Task: estimate the r2SCAN result for HfTa4As4 (I4/m).
Answer: magnetization M 0.0 μB per atom

Task: estimate the r2SCAN+rVV10 result for orthorhombic Ti₃Ba₄O₁₀ (Cmce, no. 64).
Answer: magnetization M 0.0 μB per atom

Task: estimate the r2SCAN result for Zr2N2S (P63/mmc).
Answer: magnetization M 0.0 μB per atom

Task: estimate the r2SCAN result for triclinic CrZn₁₆Tl₁₅Li₁₆S₃₂ (P1, no. 1) (remark: the magnetic order is undecided).
Answer: magnetization M 0.1 μB per atom